{"formula": "the gas-phase reaction Al(CH3CH(CH2)CH3)2(acac) → Al(CH3C(O)CHC(CH2)O)(CH3CH(CH2)CH3) + CH3CH(CH3)CH3", "case": "acac: acetylacetonate", "xc": "PBE0-D3(BJ)", "remark": "not checked against measurements", "enthalpy change for the reaction at 298 K [kJ mol⁻¹]": 98.9, "entropy change of the reaction at 298 K and 1 bar [J/(mol K)]": 169}
{"formula": "the gas-phase reaction AlCl2(NEtMe) → AlCl2(NHMe) + C2H4", "xc": "r2SCAN-D4//PBE0-D3(BJ)", "remark": "not checked against measurements", "ΔH(298 K) of reaction [kJ mol⁻¹]": 80.9}
{"formula": "gas-phase reaction SiH3OC(CF3)(CHC(CF3)(O)) → SiHOC(CF3)(CHC(CF3)(O)) + H2", "xc": "optB88-vdW//PBE0-D3(BJ)", "remark": "not checked against measurements; a ground state's spin is unsure", "enthalpy change for the reaction at 298 K [kJ mol⁻¹]": 94.2}
{"formula": "the gas-phase silylation Cu(P(CH3)3)Cp + SiH4 → Cu(P(CH3)3)(SiH3) + CpH", "xc": "r2SCAN-D4//ωB97X-D3(BJ)", "remark": "not checked against measurements", "molar reaction enthalpy ΔrH at T = 298 K [kJ mol⁻¹]": 91.4}
{"formula": "gas-phase reaction AlMe2(NHMe) → AlHMe2 + HN=CH2", "xc": "r2SCAN-D4//PBE0-D3(BJ)", "remark": "not checked against measurements", "ΔH(298 K) of reaction [kJ mol⁻¹]": 211.2}
{"formula": "gas-phase reaction CF3C(O)CCOH → OHCCCO + CF3", "xc": "rev-vdW-DF2//PBE0-D3(BJ)", "remark": "not checked against measurements", "enthalpy change for the reaction at 298 K [kJ mol⁻¹]": 259.1}
{"formula": "the gas-phase reaction SiH2(NEt2)2 → SiH3(NEt2) + EtN=CHMe", "xc": "PBE0-D3(BJ)", "remark": "not checked against measurements", "ΔH(298 K) of reaction [kJ mol⁻¹]": 149.0, "ΔrS(298 K, 1 bar) [J/(mol K)]": 197}
{"formula": "gas-phase oxidative addition Ru(CH3)Cp(CO) + SiH2Cl2 → RuH(SiHCl2)(CH3)Cp(CO)", "xc": "r2SCAN-D4//ωB97X-D3(BJ)", "remark": "the same calculation in ωB97M-V missed its lab check on transition metals' reaction enthalpies; the bond is only partly broken in the product", "molar reaction enthalpy ΔrH at T = 298 K [kJ mol⁻¹]": -185.4}
{"formula": "silylation channel of the gas-phase GaF3 + SiH4 reaction leading to Ga(SiH3)F2 + HF", "xc": "CCSD(T)//ωB97X-D3(BJ)", "remark": "not checked against measurements", "molar reaction enthalpy ΔrH at T = 298 K [kJ mol⁻¹]": 32.0}
{"formula": "gas-phase reaction SiI3OCH3 → SiI2OCH3 + I", "xc": "RPBE//PBE0-D3(BJ)", "enthalpy change for the reaction at 298 K [kJ mol⁻¹]": 242.4}
{"formula": "the gas-phase reaction TaCl4(NHMe) → TaHCl4 + HN=CH2", "xc": "r2SCAN-D4//PBE0-D3(BJ)", "remark": "not checked against measurements", "ΔH(298 K) of reaction [kJ mol⁻¹]": 225.8}
{"formula": "gas-phase reaction SiCl3OCH(CH2N(CH3)2)(CH3) → CH3N(CH2)CH3 + SiCl3OCHCH3", "xc": "RPBE//PBE0-D3(BJ)", "remark": "not checked against measurements", "enthalpy change for the reaction at 298 K [kJ mol⁻¹]": 249.5}